First-principles data

formula & functional & result \\
\hline
Pt(111) [Fm$\bar{3}$m] grown on Co(0001) [P6$_{3}$/mmc], lattice match 3 & r2SCAN+rVV10 & work of separation (WoS) 4.58 J m⁻²; shortest interfacial contact distance 2.42 Å; contact potential difference Φ(Pt) − Φ(Co) 0.759 eV \\
CaSnO$_{3}$(001) [Pnma] grown on GaAs(110) [F$\bar{4}$3m] & r2SCAN+rVV10 & work of separation (WoS) 1.36 J m⁻²; shortest interfacial contact distance 1.96 Å; interface dipole (ID) -1.27 eV \\